Simulation summary

formula  symmetry  system  method  remark  result  lab value
HfZrO4  Cmmm  As on O's site, on the 4g site with 1 Hf + 2 Zr neighbours at a mean 2.10 Å  G₀W₀@r2SCAN + r2SCAN relaxation energies  the host's gap may be too narrow; not converged with the cell's size; not checked against measurements  (-/3+) charge transition level above the VBM 3.32 eV  -
diamond cubic Si  Fd-3m  In on Si's site next to interstitial Si, in its lowest form at each charge  hybrid DFT (HSE06)  -  (0/+) charge transition level above the VBM 1.10 eV; d(E_T − E_V)/dp, +1/0 level -6 meV/GPa; d[E_C − ε(+1/0)]/dP -12 meV/GPa  -
Pt adatom on free-standing monolayer 2H-WSe2  -  -  hybrid DFT (HSE06)  such values missed their lab check  (0/+) charge transition level above the VBM -0.26 eV; donor ionization energy (0/+) 2.34 eV; (+1/0) charge transition level relative to the vacuum level -5.74 eV; acceptor ionization energy (-/0) 2.25 eV; (-/0) charge transition level below the CBM -0.17 eV; (0/-1) charge transition level relative to the vacuum level -3.22 eV  -
β-Si3N4  P63/m  Ge on Si's site, net spin 0 μB at charge 0 and 1 μB at charge -1  DD-r2SCAN  one charge is never the lowest (negative U)  acceptor ionization energy (-/0) 6.27 eV; (-/0) charge transition level below the CBM 0.68 eV  -
Ni atom at an interstitial site inside a suspended 1T-PtSe2 monolayer  -  -  dielectric-dependent range-separated hybrid r2SCAN  such values missed their lab check  acceptor ionization energy (-/0) 1.72 eV; (-/0) charge transition level below the CBM 0.75 eV; (0/-1) charge transition level relative to the vacuum level -4.72 eV  -
α-quartz SiO2  P3221  Br replacing O (Br(O)), total magnetic moment 0 μB for q = +1 and 1 μB for q = 0  hybrid DFT (HSE06)  -  (0/+) charge transition level above the VBM 5.53 eV; donor ionization energy (0/+) 2.29 eV  -
Ta3N5  Cmcm  interstitial Ti  DD-RSH-CAM  a lower state may be missing; less sure for a partly filled d or f shell; this method missed its lab check  (3+/4+) charge transition level above the VBM 1.39 eV; (3+/4+) charge transition level below the CBM 0.91 eV; (2+/3+) charge transition level above the VBM 1.76 eV; (2+/3+) charge transition level below the CBM 0.54 eV  -
beta-Ga2O3  C2/m  Mg on Ga's site next to interstitial H, in its lowest form at each charge  HSEsol  not checked against measurements  (0/+) charge transition level above the VBM 0.41 eV; d(E_T − E_V)/dp, +1/0 level -7 meV/GPa; d[E_C − ε(+1/0)]/dP 52 meV/GPa  -
indium gallium zinc oxide (InGaZnO4)  P2/m  W replacing In neighboring Li replacing Zn (W(In)–Li(Zn)), ordered cations, ground-state configuration in each charge state  hybrid DFT (HSE06)  not checked against measurements  (0/+) charge transition level above the VBM 3.01 eV; d(E_T − E_V)/dp, +1/0 level -16 meV/GPa; d[E_C − ε(+1/0)]/dP 39 meV/GPa  -
h-BN  P63/mmc  Au replacing B (Au(B))  G₀W₀@r2SCAN + r2SCAN+rVV10 relaxation energies  spin-orbit coupling matters here, and is left out; less sure for a partly filled d or f shell; the host's gap may be too narrow; not converged with the cell's size; not checked against measurements  (2-/-) charge transition level above the VBM 4.12 eV  -
Zr on Mo's site in free-standing monolayer 2H-MoSe2  -  -  rev-vdW-DF2  such values missed their lab check  (2-/-) charge transition level above the VBM 1.30 eV; (2-/-) charge transition level below the CBM 0.19 eV; (-1/-2) charge transition level relative to the vacuum level -4.23 eV  -
Co on Mo's site beside a vacancy of S in free-standing monolayer 2H-MoS2  -  -  dielectric-dependent range-separated hybrid r2SCAN  such values missed their lab check  (0/+) charge transition level above the VBM 0.75 eV; donor ionization energy (0/+) 2.00 eV; (+1/0) charge transition level relative to the vacuum level -5.91 eV; acceptor ionization energy (-/0) 1.78 eV; (-/0) charge transition level below the CBM 0.98 eV; (0/-1) charge transition level relative to the vacuum level -4.88 eV  -
sp²-bonded amorphous BN with a single Ca interstitial  -  mean over the most stable site of each cell  PBEsol on r2SCAN geometries  not checked against measurements; the glass is a bond-switching model; the guest binds to a flaw of the glass in some cells; a charge between them is left out, as it didn't stay on the guest  (0/2+) charge transition level above the VBM 0.63 eV  -
amorphous Si2N2O with one added Al atom  -  mean over the most stable site of each cell  r2SCAN+rVV10 on r2SCAN geometries  not checked against measurements; a learned potential made the glass; the guest binds to a flaw of the glass in some cells; a charge between them is left out, as it didn't stay on the guest  (+/3+) charge transition level above the VBM 0.50 eV  -
Os on W's site in free-standing monolayer 2H-WS2  -  -  r2SCAN+rVV10 + SOC  such values missed their lab check  acceptor ionization energy (-/0) 1.82 eV; (-/0) charge transition level below the CBM -0.11 eV; (0/-1) charge transition level relative to the vacuum level -3.90 eV  -
amorphous Si2N2O with one added Ru atom  -  mean over the most stable site of each cell  DFT (r2SCAN)  not checked against measurements; a learned potential made the glass; the guest binds to a flaw of the glass in some cells; inside a band  (2+/3+) charge transition level above the VBM -1.03 eV  -
cubic ZnSe  -  Cl replacing Se (Cl(Se))  r2SCAN with HSE06 band edges + a hydrogenic model with r2SCAN's band mass  the host's gap may be too narrow; this method missed its lab check  (0/+) charge transition level above the VBM 2.40 eV; donor ionization energy (0/+) 0.02 eV  ZnSe (F-43m): defect level below the conduction band 0.0269 eV (for Cl, shallow donor), defect level below the conduction band 26.2 meV (for Cl, donor)
polar orthorhombic ZrO2  -  Sn replacing Zr (Sn(Zr))  r2SCAN with HSE06 band edges  the host's gap may be too narrow; the carriers probably lie mostly on the host's atoms  (2-/0) charge transition level above the VBM 4.35 eV; (2-/0) charge transition level below the CBM 1.15 eV  -
monoclinic HfO2  P21/c  W on Hf's site, net spin 1 μB at charge +1 and 2 μB at charge 0  DD-r2SCAN  -  (0/+) charge transition level above the VBM 3.77 eV; donor ionization energy (0/+) 2.81 eV  -
wurtzite ZnO  -  interstitial Cl atom (Cl(i))  r2SCAN with HSE06 band edges  a lower state may be missing; a charge may not be stable; the host's gap may be too narrow  (0/+) charge transition level above the VBM 1.83 eV; donor ionization energy (0/+) 0.72 eV; acceptor ionization energy (-/0) 1.99 eV; (-/0) charge transition level below the CBM 0.55 eV  -
zinc-blende SiGe  F-43m  Hg on Si's site, an ordered alloy, net spin 3 μB at charge +1 and 2 μB at charge 0  HISS  the spin is unsure; this method missed its lab check  (0/+) charge transition level above the VBM 0.16 eV; donor ionization energy (0/+) 1.19 eV  -
an adatom of O on free-standing monolayer 1T-SnS2  -  -  rev-vdW-DF2  the same atoms are lower as another defect; one charge is never the lowest in HSE06 (negative U); such values missed their lab check  (+/2+) charge transition level above the VBM -0.15 eV; (+/2+) charge transition level below the CBM 1.64 eV; (+2/+1) charge transition level relative to the vacuum level -7.10 eV; (0/+) charge transition level above the VBM -0.08 eV; donor ionization energy (0/+) 1.56 eV; (+1/0) charge transition level relative to the vacuum level -7.02 eV  -
zinc-blende CdS  -  interstitial B atom (B(i))  HSE06 + a hydrogenic model with r2SCAN's band mass  a lower state may be missing; this method missed its lab check  (0/+) charge transition level above the VBM 2.08 eV; donor ionization energy (0/+) 0.03 eV  -
4H-SiC  -  interstitial O atom neighboring an interstitial H atom (O(i)–H(i)), lowest formation energy configuration for each q  DD-r2SCAN  not checked against measurements  (-/+) charge transition level above the VBM 2.55 eV; d(E_T − E_V)/dp, +1/-1 level 4 meV/GPa; d[E_C − ε(+1/-1)]/dP -1 meV/GPa  -